First-principles data

1. Ba3Ru2O7 (space group I4/mmm, no. 139), neutral Ba-site vacancy (V_Ba) (9-fold site), 24 atoms per supercell: GGA-PBEsol (remark: doubtful) total magnetization of the cell 6.595 Bohr magnetons
2. zinc-blende indium arsenide (space group F-43m, no. 216), Si atom occupying an As lattice site (Si_As), substituted fraction x = 1/16: AM05 (remark: doubtful) total magnetization of the cell 0.381 Bohr magnetons, largest atomic spin magnetic moment 0.059 Bohr magnetons
3. wolframite-type magnesium tungstate (space group P2/c, no. 13), In atom occupying a W lattice site (In_W), substituted fraction x = 1/4: r2SCAN-L total magnetization of the cell 3 Bohr magnetons, largest atomic spin magnetic moment 0.669 Bohr magnetons
4. NaBaIrH6 (space group F-43m), Cd substituting for Ir, 1 in 4: AM05 total magnetization of the cell 1 Bohr magnetons, largest atomic spin magnetic moment 0.093 Bohr magnetons
5. Li2BaMnV2O8 (space group P-3, no. 147), neutral O-site vacancy (v_O) (5-fold site), 42 atoms per supercell: r2SCAN+rVV10 (remark: doubtful: the run may have ended in a false, metastable or unconverged electronic or spin state) total magnetization of the cell 17 Bohr magnetons, largest atomic spin magnetic moment 4.209 Bohr magnetons
6. BaSrGa4O8 (space group Imm2, no. 44), Pb atom occupying a Ga lattice site (Pb_Ga), substituted fraction x = 1/8: r²SCAN total magnetization of the cell 1 Bohr magnetons, largest atomic spin magnetic moment 0.222 Bohr magnetons
7. NaLiTe (space group Pnma, no. 62), Br atom occupying a Te lattice site (Br_Te), substituted fraction x = 1/8: r2SCANh (remark: doubtful) total magnetization of the cell 0.500 Bohr magnetons, largest atomic spin magnetic moment 0.009 Bohr magnetons
8. LiBaBO3 (space group P21/c, no. 14), Ge atom occupying a B lattice site (Ge_B), substituted fraction x = 1/8: WC total magnetization of the cell 1 Bohr magnetons, largest atomic spin magnetic moment 0.363 Bohr magnetons
9. HfSn4S3Se7 (space group P3m1), Fe substituting for Sn (site 3 of 4), 1 in 12: rVV10 (remark: doubtful: the moment doesn't fit the electron count, so bands are partly filled on this k-mesh) total magnetization of the cell 1.254 Bohr magnetons, largest atomic spin magnetic moment 1.590 Bohr magnetons
10. UTi2O6 (space group C2/m, no. 12), Sc atom occupying a Ti lattice site (Sc_Ti), substituted fraction x = 1/8: GGA-PBEsol total magnetization of the cell 6.999 Bohr magnetons, largest atomic spin magnetic moment 1.330 Bohr magnetons
11. MgV2O5 (space group Cmcm, no. 63), Cd atom occupying a vanadium lattice site (Cd_V), dopant: Cd, 12.5%: AM05 total magnetization of the cell 5 Bohr magnetons, largest atomic spin magnetic moment 0.886 Bohr magnetons
12. KC (space group I41/acd, no. 142), B atom occupying a C lattice site (B_C), substituted fraction x = 1/16: WC total magnetization of the cell 1 Bohr magnetons, largest atomic spin magnetic moment 0.551 Bohr magnetons
13. V2GaC (space group P63/mmc), Fe substituting for V, 1 in 16: r²SCAN (remark: doubtful) total magnetization of the cell 2.259 Bohr magnetons
14. Mg3Cd2ZnS6 (space group P3m1, no. 156), Al atom occupying a Zn lattice site (Al_Zn), substituted fraction x = 1/4: r²SCAN (remark: doubtful: the moment doesn't fit the electron count, so bands are partly filled on this k-mesh) total magnetization of the cell 0.555 Bohr magnetons, largest atomic spin magnetic moment 0.026 Bohr magnetons
15. InGaAl2N4 (space group I-42m), neutral Al vacancy, 32-atom cell: GGA-PBEsol total magnetization of the cell 1 Bohr magnetons, largest atomic spin magnetic moment 0.188 Bohr magnetons
16. K3Ir2O6 (space group R-3), neutral Ir vacancy (site 1 of 3), 44-atom cell: TM total magnetization of the cell 3 Bohr magnetons
17. Cd3HgZn2Te6 (space group P3m1, no. 156), neutral Hg antisite on the Te site (Hg_Te) (site 4 of 6), 36 atoms per supercell: LDA total magnetization of the cell 0.099 Bohr magnetons, largest atomic spin magnetic moment 0.026 Bohr magnetons
18. Mo4S7Te (space group P3m1), Fe substituting for Mo (site 4 of 4), 1 in 12: r2SCAN+rVV10 total magnetization of the cell 2.001 Bohr magnetons, largest atomic spin magnetic moment 2.567 Bohr magnetons
19. Li2CaBr4 (space group C2/m, no. 12), S atom occupying a Br lattice site (S_Br) (3-fold site), substituted fraction x = 1/20: GGA-PBEsol (remark: doubtful: it relaxed to a cell whose proportions differ from the given one's by over 8%) total magnetization of the cell 1 Bohr magnetons, largest atomic spin magnetic moment 0.607 Bohr magnetons
20. AlHfNbO6 (space group P42nm, no. 102), neutral Nb antisite on the Hf site (Nb_Hf), 36 atoms per supercell: GGA-PBEsol total magnetization of the cell 1 Bohr magnetons, largest atomic spin magnetic moment 0.265 Bohr magnetons
21. YbMn2Ge2 (space group I4/mmm, no. 139), neutral Yb-site vacancy (V_Yb), 25 atoms per supercell: GGA-PBEsol total magnetization of the cell 20.34 Bohr magnetons, largest atomic spin magnetic moment 2.129 Bohr magnetons
22. alpha-nickel molybdate, Ta atom occupying a Mo lattice site (Ta_Mo) (site 1 of 2), substituted fraction x = 1/4: r2SCAN+rVV10 total magnetization of the cell 7 Bohr magnetons, largest atomic spin magnetic moment 1.637 Bohr magnetons
23. SrNi2As2O8 (space group R-3, no. 148), neutral O-site vacancy (V_O) (4-fold site), 52 atoms per supercell: r²SCAN total magnetization of the cell 16 Bohr magnetons, largest atomic spin magnetic moment 1.691 Bohr magnetons
24. SrBi2O6 (space group P-31m, no. 162), Zn atom occupying a Bi lattice site (Zn_Bi), substituted fraction x = 1/6: GGA-PBEsol total magnetization of the cell 3 Bohr magnetons, largest atomic spin magnetic moment 0.348 Bohr magnetons
25. Ca2HfPbO6 (space group P21/c, no. 14), N atom occupying an O lattice site (N_O) (site 1 of 3), substituted fraction x = 1/24: r²SCAN total magnetization of the cell 1 Bohr magnetons, largest atomic spin magnetic moment 0.740 Bohr magnetons
26. Gd3TaO7 (space group C2221), F substituting for O (site 3 of 5), 1 in 28: PBE0 (remark: doubtful: the run may have ended in a false, metastable or unconverged electronic or spin state) total magnetization of the cell 83 Bohr magnetons
27. Lu2GeSiO7 (space group Cm, no. 8), neutral H at an interstitial site (H_i), 33 atoms per supercell: AK13 total magnetization of the cell 1 Bohr magnetons, largest atomic spin magnetic moment 0.337 Bohr magnetons
28. CsCdZn3As3 (space group Pmm2), neutral Zn interstitial, 32-atom cell: TM (remark: doubtful) total magnetization of the cell 0.296 Bohr magnetons, largest atomic spin magnetic moment 0.053 Bohr magnetons
29. rock-salt lead telluride, W atom occupying a Pb lattice site (W_Pb), substituted fraction x = 1/16: r2SCAN+rVV10 total magnetization of the cell 4 Bohr magnetons, largest atomic spin magnetic moment 2.641 Bohr magnetons
30. SrHfO3 (strontium hafnate) (space group Pnma, no. 62), Mn atom occupying a Hf lattice site (Mn_Hf), substituted fraction x = 1/8: GGA-PBEsol total magnetization of the cell 3 Bohr magnetons, largest atomic spin magnetic moment 2.526 Bohr magnetons
31. LiScTi2O6 (space group Pmc21, no. 26), Pb atom occupying a Li lattice site (Pb_Li), substituted fraction x = 1/4: GGA-PBEsol total magnetization of the cell 1 Bohr magnetons, largest atomic spin magnetic moment 0.109 Bohr magnetons
32. CrN (chromium nitride) (space group I4/mmm, no. 139), Ti atom occupying a Cr lattice site (Ti_Cr), substituted fraction x = 1/16: r2SCAN+rVV10 (remark: doubtful: the moment doesn't fit the electron count, so bands are partly filled on this k-mesh) total magnetization of the cell 3.176 Bohr magnetons, largest atomic spin magnetic moment 2.487 Bohr magnetons